CoGe<sub>2</sub> in Cmce, -1% strain applied along the [010] axis | GGA-PBEsol | electronic density of states near the Fermi level (within about 0.4 eV) 0.401 states/eV per atom | strain energy E<sub>s</sub> 0.943 meV atom⁻¹ | tension-positive uniaxial stress -2.105 GPa
W2MoReS8 in Pmm2 | r²SCAN+rVV10 | electronic density of states near the Fermi level (within about 0.4 eV) 0.233 states/eV per atom
FePt<sub>2</sub>Ni<sub>9</sub> in P4/mmm | GGA-PBE | electronic density of states near the Fermi level (within about 0.4 eV) 1.276 states/eV per atom | spin polarisation of the electronic states near the Fermi level -54.77 % | maximum local spin moment 2.906 Bohr magnetons
NbW<sub>3</sub>S<sub>2</sub>Se<sub>6</sub> in Cm, +1.6% equibiaxial strain in (001), other strain components zero | GGA-PBE (remark: doubtful: the average over energy may be far from the value at the Fermi level itself, and can even change the other way) | electronic density of states near the Fermi level (within about 0.4 eV) 0.270 states/eV per atom
Sn<sub>13</sub>Si<sub>3</sub> in P3m1 | GGA-PBEsol | electronic density of states near the Fermi level (within about 0.4 eV) 0.144 states/eV per atom
Ge<sub>11</sub>C in Cm | GGA-PBE | electronic density of states near the Fermi level (within about 0.4 eV) 0.112 states/eV per atom
Mo3ReS8 in P-6m2, no. 187, -3.6% biaxial strain in the (0001) plane | r²SCAN+D3(BJ) | electronic density of states near the Fermi level (within about 0.4 eV) 0.208 states/eV per atom | strain energy E<sub>s</sub> 31.74 meV atom⁻¹ | mean in-plane stress (negative in compression) -8.670 GPa
VSiC<sub>2</sub> in P3m1 | r²SCAN | electronic density of states near the Fermi level (within about 0.4 eV) 0.307 states/eV per atom
NiPtAg<sub>2</sub>Co<sub>4</sub> in P4/mmm | vdW-DF | electronic density of states near the Fermi level (within about 0.4 eV) 1.427 states/eV per atom | spin polarisation of the electronic states near the Fermi level -77.52 % | maximum local spin moment 1.675 Bohr magnetons
monoclinic Pt2CoRuSi8 in P2/m | revPBE | electronic density of states near the Fermi level (within about 0.4 eV) 0.271 states/eV per atom
MgFe<sub>2</sub>O<sub>4</sub> in Fd-3m | GGA-PBEsol (remark: not the ground state) | electronic density of states near the Fermi level (within about 0.4 eV) 0.750 states/eV per atom | spin polarisation of the electronic states near the Fermi level -1.09 % | maximum local spin moment 3.486 Bohr magnetons [observed: ordered moment 3.89 μB (spinel, for Fe, Fe3+ on tetrahedral A site, 14 mol% Mg on A sites, neutron diffraction)]
ZrPtSe<sub>4</sub> in P-3m1 | GGA-PBE | electronic density of states near the Fermi level (within about 0.4 eV) 0.178 states/eV per atom
Sn<sub>4</sub>SSe<sub>7</sub> in Pm | r²SCAN+rVV10 | electronic density of states near the Fermi level (within about 0.4 eV) 0.208 states/eV per atom
Ta3AlC2 in P63/mmc | GGA-PBE | electronic density of states near the Fermi level (within about 0.4 eV) 0.205 states/eV per atom
Hf2Zr5N7 in C2/m, C2/m order with 38% unlike pairs | r²SCAN | electronic density of states near the Fermi level (within about 0.4 eV) 0.308 states/eV per atom
CoAg<sub>3</sub>Cu<sub>2</sub>Sn<sub>6</sub> in P-3m1, +3% axial strain along [11-20] at fixed cross-section | r²SCAN+rVV10 | electronic density of states near the Fermi level (within about 0.4 eV) 0.444 states/eV per atom